CuGaCl4 [P-42c, #112] by r2SCAN => electronic contribution to the dielectric constant from r2SCAN 1.84
SrBe3O4 [P-62c] by r2SCAN => electronic contribution to the dielectric constant from r2SCAN 2.98